DFT results

- hydrogenated amorphous silicon carbonitride (SiCN:H) with 21% H (modelled as Si46N32C26H28), reaction Si-H + H2O → Si-OH + H2 of one molecule with one Si-H bond, at one 1.49 Å bond picked for a low transition state and for a low product, with the attacked Si bonded to 1 H and 3 N, and the leaving H to 1 Si: r2SCAN on r2SCAN+rVV10 geometries (remark: the same calculation in r2SCAN+rVV10 missed its lab check on reaction energies; the glass is a bond-switching model; this glass's gap and easiest reactions may be those of defects) final-state energy relative to the free reactant molecule and pristine glass (by-product in the gas phase, negative if exoergic) -1.26 eV
- baddeleyite-type HfO₂, interstitial nickel atom (Niᵢ), charge -1, spin 1/2, about C1 symmetry, nucleus: Ni with 3 O at 1.94 to 2.14 Å and 5 Hf at 2.56 to 2.71 Å, part of the defect and with the most spin: r2SCAN on HSE06 geometries (remark: not checked against measurements; this charge is never the stable one) nickel-61 quadrupolar coupling constant CQ 21.9 MHz
- gas-phase dissociation CF3SO3H⁺ → CF3SO2⁺ (as loosely held pieces) + OH, parent molecule: trifluoromethanesulfonic acid: ωB97M-V//ωB97X-D3(BJ) (remark: not checked against measurements) reaction energy for dissociation at 0 K 1.66 eV
- F-terminated m-ZrO₂(1̄11) (18.0 F nm⁻²), reaction Zr(Me2amd)* + 3 F* → Zr vacancy + ZrF3(Me2amd)(g) (Me2amd = N,N'-dimethylacetamidinate) at a top Zr atom (originally bonded to already come out onto the surface, 6.4 Å from its site, and has 6 F), with surface reconstruction, 1.33 nm² surface cell: rev-vdW-DF2//r2SCAN+rVV10 (remark: not checked against measurements; includes a rearrangement of the surface; the surface has many rebuilt forms, and lower ones may exist; the surface is metastable, as it has a lower form) desorption energy (E_des) of the etch product 2.39 eV